DFT results

## tetragonal TaO₂(110) on a cubic InP(110) substrate
r²SCAN+rVV10 results
remark: this method failed a lab check: work of separation
separation work: 0.89 J m-2